Simulation summary

We ran DFT (PBEsol) on Al4P3Sb [P3m1] and found that its lowest optical phonon at the zone centre (negative if imaginary) is 49.01 cm⁻¹.
We ran DFT (PBEsol) on K2TlPO4 [I-42m] (remark: without LO-TO splitting) and found that its highest zone-center phonon frequency is 951 cm-1.
When ScBiSbInO6 [R3] (at a pressure of 2 GPa) is calculated with GW (G0W0@HSE06), the computed smallest direct gap is 4.760 eV.
When Cs2TiF4Cl2 [C2/m] (+1.6% biaxial strain parallel to (001), zero out-of-plane strain) is calculated with DFT (PBEsol), the static dielectric constant is 6.3.
We ran LDA+U on AgCuAl2O4 [P-6m2] and found that its volume is 10.1 Å³/atom.
We ran DFT (r2SCAN) on VWC [P31m] (with the lattice vectors of TiWC) and found that its mean distance to the nearest neighbour is 2.097 Å and its mean distance from the V site to its 3 nearest neighbours is 2.076 Å.
When Sr2ThCu2S5 [C2/m] is calculated with SG4, the transverse speed of sound in a polycrystal is 2.340 km/s and the elastic Debye temperature is 279.4 K.
We ran PET-MAD-S 1.6 (machine-learned potential) on Rh2PdGa [I4/mmm] and found that its lowest optical phonon at the zone centre (negative if imaginary) is 140.3 cm⁻¹.